Relaxed structures from a DFT study of the reaction O-H* + ZrCp(NMe2)3 → O-Zr(C5H5)(NMe2)2* + HNMe2 (first ligand exchange) on hydroxylated monoclinic HfO2(-111), with 2.3 terminal OH and 2.3 bridging OH per nm²

They can include metastable forms and reference structures, such as a clean host or a free molecule. Learned potentials proposed many of the starting structures, and made any amorphous part.

A slab (C9H28Hf36N2O78Zr), relaxed in r2SCAN+rVV10 with the first 45 atoms held:
154
Lattice="11.8704 0 0 -4.9449 11.0328 0 0 0 30" pbc="T T F"
H 5.751 0.775 6.004
H 0.148 4.439 6
H 6.411 8.122 6.001
O 6.536 0.742 6.556
O 0.933 4.409 6.553
O 7.196 8.091 6.554
H 7.313 2.317 6.789
H 1.708 5.995 6.787
H -3.897 9.674 6.787
O 7.827 3.063 7.194
O 2.221 6.74 7.193
O -3.384 10.418 7.194
O 10.59 0.437 7.717
O 4.985 4.115 7.717
O -0.62 7.793 7.717
O 4.18 0.523 7.891
O -1.425 4.201 7.891
O 4.84 7.878 7.891
O 1.743 1.992 8.309
Hf 9.5 2.307 8.263
O 8.008 5.67 8.308
Hf 3.895 5.984 8.263
O 2.403 9.348 8.307
Hf -1.71 9.662 8.263
Hf 6.26 0.164 8.485
O 8.253 0.694 8.528
Hf 3.756 2.563 8.468
Hf 0.655 3.841 8.484
O 2.648 4.372 8.528
Hf -1.849 6.241 8.467
Hf 6.92 7.519 8.484
O -2.957 8.05 8.527
Hf 4.416 9.918 8.467
Hf 0.508 0.409 8.787
Hf 6.774 4.087 8.787
Hf 1.168 7.764 8.787
O 5.817 2.115 9.188
O 0.213 5.793 9.187
O 6.478 9.47 9.187
O -0.555 2.245 9.378
O 5.71 5.923 9.378
O 0.105 9.6 9.378
O 8.502 3.201 9.729
O 2.897 6.879 9.728
O -2.708 10.556 9.728
O 3.703 2.769 10.429
O -1.907 6.44 10.43
O 4.363 10.127 10.441
O 6.62 0.146 10.794
O 1.007 3.829 10.781
O 7.271 7.516 10.793
O 0.2 0.289 10.942
O 6.471 3.983 10.948
O 0.865 7.656 10.935
Hf 5.501 1.978 11.291
Hf -0.111 5.652 11.289
Hf 6.142 9.334 11.298
Hf -0.273 2.274 11.538
Hf 0.389 9.63 11.54
O 4.223 0.414 11.597
O -1.383 4.091 11.611
Hf 6 5.965 11.598
O 4.884 7.765 11.605
O 9.626 1.673 11.693
O 4.029 5.359 11.7
O -1.599 9.04 11.674
Hf -2.696 10.855 11.74
Hf 8.505 3.509 11.762
Hf 2.919 7.176 11.757
Hf 8.365 0.114 12.002
Hf 2.758 3.794 11.969
Hf -2.853 7.46 11.974
O 1.771 1.791 12.329
O 8.036 5.488 12.357
O 2.429 9.148 12.354
O 7.236 1.955 12.506
O 1.641 5.634 12.492
O -3.993 9.303 12.542
O 4.545 2.992 12.833
O -1.05 6.699 12.82
O 5.204 10.294 12.895
O -0.282 2.53 13.555
O 6.002 6.273 13.635
O 0.376 9.893 13.567
O 8.79 3.534 13.928
O 3.198 7.211 13.947
O -2.384 10.886 13.898
O 2.397 3.635 14.053
O -3.156 7.359 14.079
O 3.076 11.029 14.089
Hf 1.472 1.696 14.481
Hf 2.128 9.031 14.496
O -0.017 5.058 14.633
Hf 7.696 5.408 14.569
O 5.604 1.387 14.734
Hf -3.599 9.304 14.721
Hf 7.591 1.944 14.801
Hf 4.485 3.201 14.789
Hf 1.981 5.599 14.75
Hf -1.097 6.875 14.779
O 0.252 0.107 14.894
Hf 5.139 10.59 14.862
Hf -1.264 3.48 15.002
O 6.493 3.775 15.032
O 0.893 7.446 15
Hf -0.586 10.836 15.027
O 6.292 8.791 15.113
Hf 4.966 7.133 15.224
O 4.02 5.19 15.294
O 9.66 1.582 15.403
O -1.542 8.932 15.397
O 3.889 9.043 15.543
O 3.261 1.658 15.568
O -2.303 5.345 15.577
O 0.404 2.705 16.077
O 6.856 6.441 16.109
O 1.07 10.068 16.107
H 0.904 3.477 16.462
H 1.591 10.816 16.498
O 7.308 1.366 16.743
O 1.558 5.031 16.674
O -3.618 9.002 16.831
H 6.513 10.709 17.011
H -2.681 8.942 17.055
H 8.111 1.32 17.269
H 2.223 5.05 17.364
H 5.58 4.97 17.51
N 4.746 6.915 17.504
H 4.753 10.747 17.456
H 3.842 4.986 17.664
H 2.641 7.158 17.736
Zr 6.893 7.705 17.817
C 5.796 10.644 17.833
H -2.347 5.884 17.903
H 3.589 8.64 17.884
C 4.752 5.516 17.959
C 3.585 7.579 18.112
H 10.918 0.515 18.437
N 5.977 9.436 18.594
C 8.873 6.291 18.663
H 7.318 4.719 18.825
H 4.822 5.457 19.051
C 7.692 5.683 19.132
H 3.584 7.449 19.202
H -2.07 8.257 19.159
C -2.869 7.544 19.307
H 4.258 9.858 19.761
C 5.317 9.581 19.875
C 7.083 6.567 20.06
C 7.905 7.712 20.175
H 5.342 8.656 20.451
H 5.789 10.372 20.479
H 6.17 6.384 20.608
H 7.713 8.577 20.789

A slab (C9H28Hf36N2O78Zr), relaxed in r2SCAN+rVV10 with the first 45 atoms held:
154
Lattice="11.8704 0 0 -4.9449 11.0328 0 0 0 30" pbc="T T F"
H 5.751 0.775 6.004
H 0.148 4.439 6
H 6.411 8.122 6.001
O 6.536 0.742 6.556
O 0.933 4.409 6.553
O 7.196 8.091 6.554
H 7.313 2.317 6.789
H 1.708 5.995 6.787
H -3.897 9.674 6.787
O 7.827 3.063 7.194
O 2.221 6.74 7.193
O -3.384 10.418 7.194
O 10.59 0.437 7.717
O 4.985 4.115 7.717
O -0.62 7.793 7.717
O 4.18 0.523 7.891
O -1.425 4.201 7.891
O 4.84 7.878 7.891
O 1.743 1.992 8.309
Hf 9.5 2.307 8.263
O 8.008 5.67 8.308
Hf 3.895 5.984 8.263
O 2.403 9.348 8.307
Hf -1.71 9.662 8.263
Hf 6.26 0.164 8.485
O 8.253 0.694 8.528
Hf 3.756 2.563 8.468
Hf 0.655 3.841 8.484
O 2.648 4.372 8.528
Hf -1.849 6.241 8.467
Hf 6.92 7.519 8.484
O -2.957 8.05 8.527
Hf 4.416 9.918 8.467
Hf 0.508 0.409 8.787
Hf 6.774 4.087 8.787
Hf 1.168 7.764 8.787
O 5.817 2.116 9.188
O 0.213 5.793 9.187
O 6.478 9.47 9.187
O -0.556 2.245 9.378
O 5.71 5.923 9.378
O 0.104 9.6 9.378
O 8.502 3.201 9.728
O 2.897 6.879 9.728
O -2.708 10.556 9.728
O 3.696 2.753 10.43
O -1.908 6.453 10.44
O 4.36 10.116 10.432
O 6.606 0.144 10.789
O 1.007 3.823 10.79
O 7.285 7.504 10.802
O 0.207 0.293 10.938
O 6.475 3.981 10.936
O 0.866 7.663 10.949
Hf 5.495 1.97 11.286
Hf -0.131 5.67 11.321
Hf 6.159 9.328 11.292
Hf -0.269 2.275 11.531
Hf 6.001 5.962 11.536
O 4.225 0.412 11.632
O -1.385 4.084 11.601
O 4.883 7.773 11.609
Hf 0.384 9.638 11.609
O 9.623 1.679 11.664
Hf 8.512 3.49 11.747
O 4.018 5.365 11.664
Hf 2.9 7.182 11.743
O -1.582 9.03 11.693
Hf -2.686 10.839 11.752
Hf 8.359 0.121 11.972
Hf 2.757 3.805 11.96
Hf -2.813 7.45 12.024
O 1.776 1.776 12.349
O 8.041 5.469 12.364
O 2.421 9.164 12.358
O 7.225 1.945 12.502
O 1.631 5.637 12.502
O -3.964 9.306 12.517
O 4.566 3.014 12.825
O 5.208 10.366 12.832
O -1.061 6.639 12.89
O -0.274 2.548 13.558
O 5.987 6.218 13.564
O 0.337 9.878 13.655
O 8.801 3.487 13.895
O 3.206 7.206 13.898
O 2.421 3.68 14.036
O -2.381 10.863 13.985
O -3.153 7.343 14.142
O 3.094 11.029 14.074
Hf 1.47 1.686 14.473
Hf 7.731 5.347 14.486
Hf 2.099 9.044 14.489
O 6.244 8.752 14.693
O 5.599 1.416 14.826
Hf 7.595 1.926 14.799
Hf 4.507 3.251 14.77
O 0.002 5.052 14.821
Hf 1.991 5.603 14.766
Hf -3.653 9.297 14.763
Hf 5.138 10.566 14.792
O 0.226 0.104 14.977
Hf -1.265 3.442 15.03
O 6.519 3.782 15.001
Hf -1.107 6.838 14.977
Hf 4.992 7.161 15.009
O 0.922 7.437 14.988
Hf -0.63 10.906 15.239
O 9.676 1.563 15.415
O 4.073 5.262 15.382
O 3.259 1.759 15.493
O 9.484 5.25 15.537
O -1.546 8.913 15.579
O 3.926 9.018 15.565
O 0.432 2.683 16.088
O 6.673 6.405 16.1
O 1.187 10.095 16.087
H 0.971 3.429 16.461
H 7.181 7.157 16.472
H 1.714 10.832 16.49
O 1.814 4.937 16.706
O -3.85 8.802 16.708
O 7.385 1.37 16.756
H 2.668 4.863 17.143
H 8.225 1.326 17.222
N -0.944 6.913 17.334
H 0.411 8.56 17.34
H 1.65 0.532 17.398
H 1.17 7.001 17.528
H -0.292 4.932 17.647
N -1.295 10.82 17.58
H 2.867 1.766 17.698
Zr -2.183 8.738 17.709
C 0.284 7.577 17.807
C 2.578 0.741 17.938
H -2.044 5.19 17.86
C -1.058 5.62 18.02
H 5.288 1.074 18.053
C 4.81 0.156 18.415
H 0.624 10.408 18.416
H 0.293 7.679 18.9
H 2.365 0.697 19.01
H 6.825 7.919 18.956
H -0.888 5.726 19.097
H 4.5 0.336 19.45
C 7.773 8.173 19.402
H 8.778 6.206 19.552
H -4.229 10.376 19.58
C -3.053 7.275 19.682
C -3.655 9.472 19.709
C -1.963 8.018 20.2
C -2.334 9.376 20.214
H -1.028 7.614 20.555
H -1.73 10.192 20.578

A slab (C9H28Hf36N2O78Zr), relaxed in r2SCAN+rVV10 with the first 45 atoms held:
154
Lattice="11.8704 0 0 -4.9449 11.0328 0 0 0 30" pbc="T T F"
H 5.751 0.775 6.004
H 0.148 4.439 6
H 6.411 8.122 6.001
O 6.536 0.742 6.556
O 0.933 4.409 6.553
O 7.196 8.091 6.554
H 7.313 2.317 6.789
H 1.708 5.995 6.787
H -3.897 9.674 6.787
O 7.827 3.063 7.194
O 2.221 6.74 7.193
O -3.384 10.418 7.194
O 10.59 0.437 7.717
O 4.985 4.115 7.717
O -0.62 7.793 7.717
O 4.18 0.523 7.891
O -1.425 4.201 7.891
O 4.84 7.878 7.891
O 1.743 1.992 8.309
Hf 9.5 2.307 8.263
O 8.008 5.67 8.308
Hf 3.895 5.984 8.263
O 2.403 9.348 8.307
Hf -1.71 9.662 8.263
Hf 6.26 0.164 8.485
O 8.253 0.694 8.528
Hf 3.756 2.563 8.468
Hf 0.655 3.841 8.484
O 2.648 4.372 8.528
Hf -1.849 6.241 8.467
Hf 6.92 7.519 8.484
O -2.957 8.05 8.527
Hf 4.416 9.918 8.467
Hf 0.508 0.409 8.787
Hf 6.774 4.087 8.787
Hf 1.168 7.764 8.787
O 5.817 2.116 9.188
O 0.213 5.793 9.187
O 6.478 9.47 9.187
O -0.556 2.245 9.378
O 5.71 5.923 9.378
O 0.104 9.6 9.378
O 8.502 3.201 9.728
O 2.897 6.879 9.728
O -2.708 10.556 9.728
O 3.697 2.761 10.433
O -1.903 6.448 10.433
O 4.362 10.13 10.435
O 6.611 0.144 10.79
O 1.007 3.825 10.784
O 7.279 7.521 10.785
O 0.205 0.296 10.939
O 6.467 3.974 10.941
O 0.865 7.655 10.94
Hf 5.495 1.977 11.294
Hf -0.111 5.652 11.293
Hf 6.144 9.334 11.289
Hf -0.275 2.277 11.543
Hf 6.007 5.957 11.544
O 4.225 0.409 11.62
O -1.383 4.092 11.613
O 4.883 7.77 11.586
Hf 0.388 9.625 11.551
O 9.624 1.68 11.691
O 4.028 5.358 11.688
O -1.596 9.034 11.686
Hf -2.693 10.854 11.741
Hf 8.504 3.514 11.773
Hf 2.915 7.175 11.762
Hf 8.357 0.12 11.987
Hf 2.757 3.799 11.978
Hf -2.855 7.45 11.991
O 8.031 5.487 12.348
O 1.77 1.79 12.352
O 2.428 9.151 12.36
O 7.231 1.948 12.508
O 1.633 5.629 12.5
O -3.985 9.315 12.534
O 4.544 2.996 12.841
O -1.056 6.677 12.843
O 5.205 10.334 12.856
O -0.277 2.547 13.569
O 5.995 6.279 13.557
O 0.37 9.864 13.59
O 8.802 3.512 13.93
O 3.199 7.205 13.931
O -2.396 10.879 13.922
O 2.415 3.659 14.071
O -3.171 7.362 14.1
O 3.085 11.014 14.086
Hf 1.469 1.704 14.501
Hf 2.15 9.017 14.517
Hf 7.67 5.421 14.624
O -0.003 5.063 14.726
Hf -3.624 9.324 14.722
O 5.591 1.372 14.75
Hf 7.592 1.928 14.803
Hf 4.49 3.21 14.8
Hf 1.997 5.612 14.79
Hf -1.103 6.867 14.805
Hf 5.143 10.58 14.813
O 6.294 8.802 14.875
O 0.236 0.131 14.969
Hf -1.277 3.482 15.016
O 6.493 3.74 14.983
O 0.901 7.445 15.022
Hf -0.58 10.819 15.045
Hf 5.084 7.11 15.107
O 9.666 1.569 15.427
O 4.037 5.219 15.398
O -1.561 8.895 15.447
O 3.255 1.673 15.569
O -2.325 5.343 15.588
O 3.925 9.031 15.593
O 6.637 6.331 16.045
O 0.408 2.721 16.108
O 1.083 10.056 16.114
H 0.923 3.489 16.481
H 1.603 10.811 16.502
O 7.305 1.33 16.74
O 1.693 5.02 16.732
H -2.667 8.926 16.88
O -3.582 9.285 16.896
H 2.506 4.966 17.241
H 8.104 1.271 17.272
H 5.06 9.93 17.399
H 4.115 0.721 17.661
H 10.958 1.427 17.757
H 2.784 2.583 18.02
C 5.493 10.361 18.294
H -1.218 10.164 18.382
C 3.695 0.217 18.546
C 10.882 0.654 18.51
N 2.343 0.695 18.813
Zr -3.885 10.151 18.769
C 2.327 2.138 18.914
H 7.623 7.346 18.925
H 1.309 2.516 18.98
H 4.379 0.43 19.379
H -2.75 6.652 19.521
C 5.624 9.642 19.509
H 5.369 8.603 19.659
H 2.894 2.483 19.79
C 8.341 7.39 19.753
C 11.299 0.744 19.859
N -2.961 8.721 19.89
H -0.167 1.621 20.342
C 6.153 10.52 20.479
H 7.827 7.063 20.67
H -1.126 8.118 20.731
C -1.968 8.795 20.935
H -1.575 9.809 21.017
H 6.382 10.27 21.504
H -2.384 8.512 21.913

A slab (C9H28Hf36N2O78Zr), relaxed in r2SCAN+rVV10 with the first 45 atoms held:
154
Lattice="11.8704 0 0 -4.9449 11.0328 0 0 0 30" pbc="T T F"
H 5.751 0.775 6.004
H 0.148 4.439 6
H 6.411 8.122 6.001
O 6.536 0.742 6.556
O 0.933 4.409 6.553
O 7.196 8.091 6.554
H 7.313 2.317 6.789
H 1.708 5.995 6.787
H -3.897 9.674 6.787
O 7.827 3.063 7.194
O 2.221 6.74 7.193
O -3.384 10.418 7.194
O 10.59 0.437 7.717
O 4.985 4.115 7.717
O -0.62 7.793 7.717
O 4.18 0.523 7.891
O -1.425 4.201 7.891
O 4.84 7.878 7.891
O 1.743 1.992 8.309
Hf 9.5 2.307 8.263
O 8.008 5.67 8.308
Hf 3.895 5.984 8.263
O 2.403 9.348 8.307
Hf -1.71 9.662 8.263
Hf 6.26 0.164 8.485
O 8.253 0.694 8.528
Hf 3.756 2.563 8.468
Hf 0.655 3.841 8.484
O 2.648 4.372 8.528
Hf -1.849 6.241 8.467
Hf 6.92 7.519 8.484
O -2.957 8.05 8.527
Hf 4.416 9.918 8.467
Hf 0.508 0.409 8.787
Hf 6.774 4.087 8.787
Hf 1.168 7.764 8.787
O 5.817 2.115 9.188
O 0.213 5.793 9.187
O 6.478 9.47 9.187
O -0.555 2.245 9.378
O 5.71 5.923 9.378
O 0.105 9.6 9.378
O 8.502 3.201 9.729
O 2.897 6.879 9.728
O -2.708 10.556 9.728
O 3.697 2.761 10.433
O -1.903 6.448 10.433
O 4.362 10.131 10.435
O 6.612 0.144 10.79
O 1.008 3.825 10.784
O 7.279 7.52 10.785
O 0.205 0.296 10.939
O 6.467 3.974 10.941
O 0.865 7.655 10.94
Hf 5.495 1.977 11.294
Hf -0.11 5.652 11.292
Hf 6.144 9.334 11.289
Hf -0.274 2.277 11.544
Hf 6.007 5.957 11.544
O 4.226 0.409 11.62
O -1.383 4.092 11.612
O 4.883 7.77 11.586
Hf 0.389 9.625 11.551
O 9.625 1.68 11.691
O 4.028 5.357 11.689
O -1.595 9.034 11.687
Hf -2.692 10.854 11.742
Hf 8.504 3.513 11.773
Hf 2.915 7.175 11.762
Hf 8.358 0.12 11.988
Hf 2.757 3.798 11.979
Hf -2.855 7.45 11.991
O 8.031 5.487 12.349
O 1.77 1.789 12.353
O 2.429 9.151 12.36
O 7.231 1.948 12.508
O 1.633 5.629 12.5
O -3.985 9.315 12.534
O 4.544 2.995 12.841
O -1.056 6.676 12.843
O 5.206 10.334 12.856
O -0.277 2.547 13.57
O 5.996 6.279 13.557
O 0.371 9.865 13.59
O 8.802 3.513 13.93
O 3.2 7.204 13.931
O -2.396 10.878 13.921
O 2.416 3.658 14.071
O -3.17 7.361 14.099
O 3.085 11.013 14.087
Hf 1.469 1.703 14.503
Hf 2.151 9.016 14.517
Hf 7.671 5.42 14.623
O -0.001 5.063 14.727
Hf -3.624 9.324 14.721
O 5.592 1.372 14.751
Hf 7.592 1.929 14.803
Hf 4.491 3.209 14.801
Hf 1.997 5.612 14.791
Hf -1.102 6.867 14.805
Hf 5.144 10.58 14.813
O 6.295 8.802 14.875
O 0.237 0.131 14.975
Hf -1.276 3.483 15.017
O 6.494 3.741 14.981
O 0.902 7.445 15.022
Hf -0.58 10.818 15.045
Hf 5.085 7.109 15.108
O 9.666 1.57 15.426
O 4.038 5.218 15.398
O -1.558 8.894 15.446
O 3.256 1.672 15.57
O -2.324 5.343 15.589
O 3.925 9.03 15.593
O 6.638 6.331 16.045
O 0.408 2.722 16.109
O 1.084 10.057 16.114
H 0.923 3.489 16.482
H 1.603 10.811 16.502
O 7.306 1.331 16.741
O 1.695 5.019 16.733
H -2.658 8.934 16.873
O -3.575 9.291 16.892
H 2.508 4.964 17.241
H 8.105 1.272 17.272
H 5.073 9.899 17.403
H 4.116 0.714 17.664
H 10.949 1.408 17.74
H 2.783 2.578 18.015
C 5.5 10.342 18.295
H -1.216 10.163 18.396
C 10.879 0.64 18.499
C 3.699 0.216 18.553
N 2.347 0.696 18.822
H 7.639 7.345 18.85
Zr -3.879 10.15 18.767
C 2.332 2.14 18.914
H 1.315 2.518 18.985
H 4.385 0.434 19.383
H -2.728 6.646 19.425
C 5.637 9.635 19.517
C 8.355 7.369 19.68
H 5.39 8.596 19.678
C 11.297 0.746 19.847
H 2.905 2.49 19.784
N -2.959 8.699 19.863
H -0.175 1.63 20.321
C 6.161 10.526 20.478
H 7.844 7.004 20.584
H -1.121 8.087 20.694
C -1.971 8.748 20.915
H -1.589 9.763 21.035
H 6.392 10.287 21.505
H -2.391 8.428 21.881
